HSE06@PBE gives the (010) AlGaS3 surface (space group No. 12) (3.6 Å film) a calculated band gap of 2.55 eV.
r2SCAN gives the (101) TlCu2Se2 surface (space group No. 139) (3.7 Å film) a work function φ of 5.23 eV.
MACE-MPA-0 (machine-learned potential) gives TaP4 (space group No. 123) a formation energy of -0.29 eV per atom.
PBEsol predicts that WTaSeTe3 (space group Pm) has a density of electronic states g(E) within roughly 0.4 eV on either side of the Fermi level of 0.418 states/eV per atom.
PBE gives the (100) ordered Mo0.5W0.5Si2 surface (space group No. 129) (8.1 Å film) a work function φ of 4.89 eV.
WC predicts that the (001) rutile HfO2 surface (11.2 Å film) has an E_vac − E_CBM of 1.93 eV. Experiment gives HfO2 (phase not stated) an electron affinity of 2.7 eV.
r2SCAN predicts that a neutral lattice vacancy in face-centered cubic Pd (27-atom cell) (remark: doubtful) has a density of electronic states g(E) within roughly 0.4 eV on either side of the Fermi level of 1.486 states/eV per atom.
PBE gives the (010) Al2Ti2CN surface (space group No. 44) (8.3 Å film) (remark: doubtful: it includes the strain energy of another functional's geometry) an E_surf of 1.11 J/m².